Computed values

[HSE06 on r2SCAN geometries] melt-quenched amorphous InGaZnO₄ (quench rate 270 K/ps), O atom (bonded to 2 In, 1 Ga and 1 Zn; 2.89 Å from the defect) at an O vacancy holding one H (charge +1; as H on metal; the missing O was bonded to 2 In, 1 Ga and 1 Zn; nearest metals In at 2.0 Å, Zn at 2.2 Å, In at 2.8 Å, Ga at 3.3 Å and Ga at 3.5 Å) (remark: such values missed their lab check; a learned potential made the glass; includes a lasting rearrangement of the glass; the sign means little, as η is near 1): ¹⁷O NMR quadrupolar coupling parameter C_Q = 3.02 MHz